When orthorhombic Sc3S4 [Cmmm, orthorhombic] (wavelength: 1064, thickness: 10) is calculated with PBEsol, from the optical spectrum, the intraband plasma frequency is 3.82 eV.